{"compound": "CdTeMoO6", "space_group": "P-421m", "method": "r2SCAN+D3(BJ)", "remark": "doubtful", "hole eff. mass (directional harmonic avg.) [m0]": 3.977}
{"compound": "ordered Hf0.5Ti0.5S2", "space_group": "C2/c, #15", "system": "nanosheet, 2 layers", "method": "PBE+D3(BJ)", "hole eff. mass (directional harmonic avg.) [m0]": 0.199}
{"compound": "Cd12S9Te2Se", "space_group": "P31m, #157", "method": "PBEsol", "remark": "doubtful: the gap is so narrow that the bands may be inverted", "hole eff. mass (directional harmonic avg.) [m0]": 0.212}
{"compound": "SiGeCO2", "space_group": "C2221", "method": "PBE+D3(BJ)", "remark": "doubtful", "hole eff. mass (directional harmonic avg.) [m0]": 1.029}
{"compound": "BN", "space_group": "P-6m2, #187", "system": "nanosheet, 3 layers", "method": "LDA", "hole eff. mass (directional harmonic avg.) [m0]": 1.217}
{"compound": "ordered K2AgSb0.5As0.5", "space_group": "Amm2, #38", "method": "PBEsol", "hole eff. mass (directional harmonic avg.) [m0]": 1.418}
{"compound": "ordered AlP0.2As0.8", "space_group": "R3m, #160", "method": "r2SCAN", "hole eff. mass (directional harmonic avg.) [m0]": 0.286}
{"compound": "Hf3S4Se2", "space_group": "Cm", "system": "sheet, 2 layers", "method": "vdW-DF-cx", "hole eff. mass (directional harmonic avg.) [m0]": 0.210}
{"compound": "1T-SnSe2", "space_group": "P-3m1", "method": "PBE+D3(BJ)", "hole eff. mass (directional harmonic avg.) [m0]": 0.550}
{"compound": "ZrNCl", "space_group": "R-3m, #166", "method": "LDA (VWN)", "hole eff. mass (directional harmonic avg.) [m0]": 0.893}
{"compound": "ZrPtS4", "space_group": "Imma, #74", "method": "PBE", "hole eff. mass (directional harmonic avg.) [m0]": 0.742, "Hill-averaged shear modulus G_H [GPa]": 21.17, "VRH-averaged elastic modulus E [GPa]": 53.26, "frequency of the highest optical mode at Γ in the computed cell [cm-1]": 321.4}
{"compound": "Sb2Se3", "space_group": "Pnma, #62", "system": "nanosheet, 1 layer", "method": "LDA", "hole eff. mass (directional harmonic avg.) [m0]": 0.584}